Calculated properties

r2SCAN run on amorphous In-Ga oxide (In:Ga = 3:1), O atom (bonded to 1 In and 2 Ga at 1.81 to 2.19 Å), defect-free, quenched sample 2 (remark: such values missed their lab check; a learned potential made the glass) finished: quadrupole coupling C_Q of ¹⁷O = 5.43 MHz, field-gradient asymmetry η = 0.17